At the HSE06 level, a neutral Au vacancy in cubic Nb6RhAu [Pm-3] (32-atom cell, chemical potentials of the pure elements) (remark: doubtful: it includes the strain energy of another functional's geometry) shows a defect formation enthalpy ΔH_f of 3.84 eV.

According to SevenNet-0 (machine-learned potential), a neutral As vacancy (3-fold site) in Sr3Cu4As4 [P-3m1] (33-atom cell, from the pure elements) has a defect formation enthalpy ΔH_f of 2.39 eV.

According to r2SCAN, the neutral He interstitial in hexagonal LaHfGe3 [P63/mmc] (30-atom cell, chemical potentials of the pure elements) has a defect formation enthalpy ΔH_f of 2.37 eV.

At the r2SCAN level, a neutral Ta vacancy in monoclinic TiTa2Nb6 [C2/m] (36-atom cell, chemical potentials of the pure elements) shows a defect formation enthalpy ΔH_f of 2.89 eV.

At the PBEsol level, a neutral Zn vacancy (site 1 of 2) in monoclinic K2Zn3O4 [C2/c] (36-atom cell, chemical potentials of the pure elements) shows a defect formation enthalpy ΔH_f of 4.19 eV.

At the r²SCAN+rVV10 level, a neutral Nb vacancy (site 4 of 6) in Nb13Au3 [Pmmm] (32-atom cell, Nb-rich) shows a defect formation enthalpy ΔH_f of 3.07 eV.

At the AM05 level, the neutral C interstitial in tetragonal Cr2Pd9Sb [P4/mmm] (24-atom cell, chemical potentials of the pure elements) (remark: doubtful: it includes the strain energy of another functional's geometry) shows a defect formation enthalpy ΔH_f of 1.25 eV.

According to N12, a neutral Se vacancy (site 3 of 5) in Cd8Se5Te3 [P3m1] (48-atom cell, from the pure elements) (remark: doubtful: it includes the strain energy of another functional's geometry) has a defect formation enthalpy ΔH_f of 2.82 eV.